DFT results

* SrSb2Sc2O7 in R32: MACE-MPA-0 (machine-learned potential) bulk modulus B 37 GPa
* Pd2NiRu5 in I4/mmm: PET-OMat-S (machine-learned potential) bulk modulus B 243 GPa